Computed values

| formula | symmetry | functional | result |
|---|---|---|---|
| Sr-åkermanite (Sr2MgSi2O7) | P-421m | r²SCAN | elastic constant (C11) 162 GPa; elastic constant (C12) 72.3 GPa; elastic constant (C13) 58.9 GPa; elastic constant (C33) 151 GPa; elastic constant (C44) 43.7 GPa; elastic constant (C66) 59.2 GPa |
| C24H24MnN6O8S2 | P-1 | r2SCAN+rVV10 | elastic constant (C11) 30.7 GPa; elastic constant (C12) 18.4 GPa; elastic constant (C13) 28.6 GPa; elastic constant (C22) 31.1 GPa; elastic constant (C23) 15.7 GPa; elastic constant (C33) 112 GPa |
| orthorhombic platinum gold oxide Pt₃AuO₆ | Cmmm, orthorhombic | r²SCAN | elastic constant (C44) 4.0 GPa; elastic constant (C55) 48.8 GPa; elastic constant (C66) 124 GPa |
| triclinic C₂₂H₁₆N₂O | P1, triclinic | r2SCAN+rVV10 | elastic constant (C24) -2.0 GPa; elastic constant (C25) 1.7 GPa; elastic constant (C26) -3.8 GPa; elastic constant (C34) 3.5 GPa; elastic constant (C35) 0.9 GPa; elastic constant (C36) 4.3 GPa |
| tetragonal titanium copper germanide TiCuGe | I4/mmm, tetragonal | r²SCAN | elastic constant (C11) 234 GPa; elastic constant (C12) 118 GPa; elastic constant (C13) 82.8 GPa; elastic constant (C33) 280 GPa; elastic constant (C44) 70.7 GPa; elastic constant (C66) 133 GPa |
| orthorhombic TiPS | Immm, orthorhombic | r²SCAN | elastic constant (C11) 209 GPa; elastic constant (C12) 44.1 GPa; elastic constant (C13) 78.5 GPa; elastic constant (C22) 352 GPa; elastic constant (C23) 61.3 GPa; elastic constant (C33) 221 GPa |
| monoclinic EuKP₄O₁₂ | P2₁, monoclinic | r²SCAN | elastic constant (C46) -3.5 GPa |
| Y2RhIr4B4 | Fmmm | r²SCAN | elastic constant (C11) 465 GPa; elastic constant (C12) 108 GPa; elastic constant (C13) 123 GPa; elastic constant (C22) 330 GPa; elastic constant (C23) 153 GPa; elastic constant (C33) 449 GPa |
| monoclinic Hf-Ti-Bi compound HfTi₃Bi | C2/m, monoclinic | r²SCAN | elastic constant (C11) 165 GPa; elastic constant (C12) 67.8 GPa; elastic constant (C13) 64.0 GPa; elastic constant (C22) 136 GPa; elastic constant (C23) 90.8 GPa; elastic constant (C33) 135 GPa |
| monoclinic sodium praseodymium osmium oxide NaPr₂OsO₆ | P2₁/c, monoclinic | r²SCAN | elastic constant (C46) -0.4 GPa |
| triclinic zinc manganese tantalum oxide Zn₂MnTaO₆ | P1, triclinic | r2SCAN+U | elastic constant (C11) 337 GPa; elastic constant (C12) 158 GPa; elastic constant (C13) 137 GPa; elastic constant (C22) 270 GPa; elastic constant (C23) 111 GPa; elastic constant (C33) 265 GPa |
| orthorhombic Pt-In-Ga compound Pt₂In₂Ga | Immm, orthorhombic | r²SCAN | elastic constant (C11) 237 GPa; elastic constant (C12) 100 GPa; elastic constant (C13) 84.8 GPa; elastic constant (C22) 304 GPa; elastic constant (C23) 59.9 GPa; elastic constant (C33) 177 GPa |
| Ca4Te2SeS | P2/m | r2SCAN+rVV10 | elastic constant (C11) 89.6 GPa; elastic constant (C12) 25.0 GPa; elastic constant (C13) 31.6 GPa; elastic constant (C22) 89.5 GPa; elastic constant (C23) 31.6 GPa; elastic constant (C33) 83.5 GPa |
| V4Mo5 | C2/m | r²SCAN | elastic constant (C44) 78.1 GPa; elastic constant (C55) 86.2 GPa; elastic constant (C66) 129 GPa; elastic constant (C15) 19.8 GPa; elastic constant (C25) 21.7 GPa; elastic constant (C35) -37.2 GPa |
| orthorhombic Cu₄Sc₃Ge₂Si₂ | Immm, orthorhombic | r²SCAN | elastic constant (C44) 82.5 GPa; elastic constant (C55) 74.5 GPa; elastic constant (C66) 103 GPa |
| monoclinic chromium tetraphosphide | C2/c, monoclinic | r²SCAN | elastic constant (C46) 18.4 GPa |
| orthorhombic lutetium monosilicide | Cmcm, orthorhombic | r²SCAN | elastic constant (C11) 180 GPa; elastic constant (C12) 43.2 GPa; elastic constant (C13) 77.2 GPa; elastic constant (C22) 235 GPa; elastic constant (C23) 28.1 GPa; elastic constant (C33) 205 GPa |
| tetragonal Sc-Rh-In compound Sc₃Rh₂In | P4/mmm, tetragonal | r²SCAN | elastic constant (C11) 207 GPa; elastic constant (C12) 49.9 GPa; elastic constant (C13) 83.9 GPa; elastic constant (C33) 119 GPa; elastic constant (C44) 54.6 GPa; elastic constant (C66) 44.0 GPa |
| monoclinic C₁₀H₁₆Cl₄Se | C2/c, monoclinic | r2SCAN+rVV10 | elastic constant (C44) 7.2 GPa; elastic constant (C55) 7.7 GPa; elastic constant (C66) 6.3 GPa; elastic constant (C15) -3.1 GPa; elastic constant (C25) -0.6 GPa; elastic constant (C35) 1.2 GPa |
| monoclinic Bi₅Se₅S₂ | C2/m, monoclinic | r2SCAN+rVV10 | elastic constant (C44) 9.9 GPa; elastic constant (C55) 14.0 GPa; elastic constant (C66) 23.0 GPa; elastic constant (C15) 1.4 GPa; elastic constant (C25) -1.4 GPa; elastic constant (C35) -3.0 GPa |
| Rh2CrGe | I4/mmm | r²SCAN | elastic constant (C11) 289 GPa; elastic constant (C12) 169 GPa; elastic constant (C13) 169 GPa; elastic constant (C33) 322 GPa; elastic constant (C44) 119 GPa; elastic constant (C66) 145 GPa |
| orthorhombic La-Pd-Au compound LaPd₄Au | Cmmm, orthorhombic | r²SCAN | elastic constant (C11) 192 GPa; elastic constant (C12) 114 GPa; elastic constant (C13) 93.3 GPa; elastic constant (C22) 210 GPa; elastic constant (C23) 91.4 GPa; elastic constant (C33) 232 GPa |
| IrPdGe2 | Pmn21 | r²SCAN | elastic constant (C11) 239 GPa; elastic constant (C12) 126 GPa; elastic constant (C13) 124 GPa; elastic constant (C22) 316 GPa; elastic constant (C23) 123 GPa; elastic constant (C33) 240 GPa |
| monoclinic calcium gold silicide Ca₃Au₂Si₄ | C2/m, monoclinic | r²SCAN | elastic constant (C44) 45.7 GPa; elastic constant (C55) 57.7 GPa; elastic constant (C66) 43.3 GPa; elastic constant (C15) -18.3 GPa; elastic constant (C25) -22.6 GPa; elastic constant (C35) -28.0 GPa |